Computed values

intermetallic Sc3NiCu2 (No. 65), (010) surface plane, 13.4 Å thin film
functional: r2SCAN
work function: 3.47 eV

BaSr2FeO5 (barium strontium iron oxide) (No. 71), (010) surface plane, 5.8 Å thin film
functional: SevenNet-l3i5 (machine-learned potential)
surface energy: 1.02 J/m²

YIr2B2 (yttrium iridium boride) (No. 70), (010) surface plane, 6.9 Å thin film
functional: HSE06
work function: 4.73 eV

antiferrodistortive SrTiO3
functional: HSE06
formation energy: -3.32 eV per atom
expt.: SrTiO3 (cubic, Pm-3m): formation enthalpy -1670.7 kJ/mol (298 K)

K2HgSnSe4 (I-42m), neutral Hg vacancy, 32-atom cell
functional: r2SCAN
mean outward shift of the defect site's first shell of neighbours: -0.035 Å
largest shift of a host atom: 0.099 Å

In3GaN4 (indium gallium nitride) (No. 8), neutral Ga_i defect, supercell size: 32 atoms, reference: pure elements
functional: r²SCAN+D3(BJ)-ATM
formation energy: 4.66 eV

Hf2CN4 (No. 164), (11-20) surface plane, 8.8 Å thin film
functional: HISS+SOC
ionization energy: 5.96 eV

Cs3KS2 (P-4m2), Bi substituting for S, 1 in 8
functional: AM05
remark: doubtful: differences from other cells or methods may come from unequal k-meshes, smearings or other settings
largest spin moment on one atom: 0.348 μB

low-temperature CrI3, atomically thin sheet, 1L
functional: LDA
largest spin moment on one atom: 2.842 μB
magnetocrystalline anisotropy (positive for an easy axis): 0.188 meV/atom
magnetocrystalline anisotropy per area of the film (positive for an easy axis): 0.578 mJ/m²
orbital moment of the most magnetic element: 0.097 μB

BaMgGe (barium magnesium germanide) (No. 198), (110) surface plane, 10.2 Å thin film
functional: HSE06
surface energy: 0.58 J/m²

intermetallic SrIrNiZn (No. 160)
functional: PBEsol
elastic constant C13: 26.71 GPa
elastic constant C33: 107.9 GPa
elastic constant C44: 15.85 GPa
Poisson's ratio (Hill average): 0.323
longitudinal speed of sound in a polycrystal: 3.876 km/s
transverse speed of sound in a polycrystal: 1.982 km/s

MgFeBi2O6 (R3), Li substituting for Mg, 1 in 4
functional: r2SCAN
lattice constant a: 5.480 Å
lattice constant c: 13.52 Å
mean distance from the doped site to its 6 nearest neighbours: 2.120 Å
change in volume per atom: -4.102 %

Ca2PtNiN (calcium platinum nickel nitride) (No. 123), Pd_Pt defect, 1/6 substitution
functional: PET-OMAD-S (machine-learned potential)
substitution energy: 0.34 eV

intermetallic BaAu2AlSn (No. 129), neutral V_Al defect, supercell size: 30 atoms, reference: pure elements
functional: PET-MAD-S 1.6 (machine-learned potential)
formation energy: 1.42 eV

SrCu2O3 (Cmmm), Hf substituting for Sr, 1 in 6
functional: r2SCAN
substitution energy: -1.06 eV

CdCN2 (R-3m), Sc substituting for Cd, 1 in 13
functional: HSE06
computed widest gap near the Fermi level: 3.567 eV
computed gap between filled and empty levels: 0.000 eV